First-principles data

At the r2SCAN+U level, orthorhombic CaNi2O4 (Pbcm) shows an electrons per atom (filled shells, Ni 3d) of 8.0, a band centre from the valence band top (filled shells, Ni 3d) of -3.64 eV, an electrons per atom (filled shells, O 2p) of 5.1 and a band centre from the valence band top (filled shells, O 2p) of -2.91 eV.

At the r2SCAN meta-GGA level, Y2MgIrO6 (R3) shows a Curie Weiss temperature of -16 K.